LDA on r²SCAN+rVV10 geometries gives the (100) 180° domain wall in orthorhombic Pca21 HfO2 (with the tetragonal pattern reversed and the polar layers in register, at +1% biaxial strain across the polar axis) (remark: not checked against measurements) a wall energy of 288.5 mJ/m² and an E_b for moving the whole wall by one step via oxygen crossing the cation plane of 33.9 mJ/m².